Computed values

Task: estimate the r²SCAN result for RhPd$_4$Pt$_3$ (space group Pmm2).
Answer: on-site magnetic moment m_Rh 1.23 Bohr magnetons

Q: What does HSE06 give for ScAlCl$_6$ (space group C2)?
A: The calculated band gap E$_g$ is 5.21 eV.